Computed values

Q: What does rev-vdW-DF2 give for subsurface interstitial O under the Al-terminated γ-TiAl(110) surface (indices of the four-atom cell, 1.5 O atoms/nm², most stable site 2.15 to 5 Å deep)?
A: The Δz of O from the topmost clean-surface atoms (positive outward) is -5.51 Å, the closest oxygen–aluminum contact distance is 1.85 Å, the closest oxygen–titanium contact distance is 2.06 Å and the q_Bader(O) is -1.59 e.

Task: estimate the rev-vdW-DF2 result for subsurface O_i in Pd(111) (O areal density 1.7 nm⁻², energetically preferred site in the top 2.15 Å of the solid).
Answer: Δz of O from the topmost clean-surface atoms (positive outward) -1.27 Å, closest oxygen–palladium contact distance 1.97 Å and q_Bader(O) -0.67 e

Q: What does rev-vdW-DF2 give for O in place of one Cu atom 3.7 Å below the Cu(110) surface (O relaxes off the site)?
A: The Δz of O from the topmost clean-surface atoms (positive outward) is -2.94 Å, the off-site displacement of O is 0.97 Å, the closest oxygen–copper contact distance is 2.02 Å, the q_Bader(O) is -0.97 e and the largest atomic displacement in the host lattice is 0.19 Å.

Task: estimate the rev-vdW-DF2 result for atomic O on the Al-terminated Al3Ta(110) surface (the most weakly bound atom of an adsorbed layer of 10.0 O atoms/nm² (7 per cell), with the others left on the surface, most stable site) (remark: metastable, as a structure with one of the layer's atoms under the surface lies lower).
Answer: Δz of O from the topmost clean-surface atoms (positive outward) 0.47 Å, closest oxygen–aluminum contact distance 1.81 Å, distance from O to its nearest O neighbor in the adlayer 2.50 Å and q_Bader(O) -1.68 e